DFT results

Task: estimate the GW (G₀W₀@PBE) result for rock-salt lead telluride in Fm-3m (+2% uniaxial strain along [001], other dimensions held).
Answer: computed E_gap 1.17 eV
Measurements on unstrained PbTe (rock salt, Fm-3m) find a band gap of 0.31 eV (300 K).

Q: What does DFT-r2SCAN give for Zr2InB in P6_3/mmc (+1.5% shear strain between [11-20] and [1-100])?
A: The density of states within about 0.2 eV of the Fermi energy is 0.572 states/eV per atom, the total energy per atom referenced to zero strain is 0.948 meV/atom and the τ is 1.023 GPa.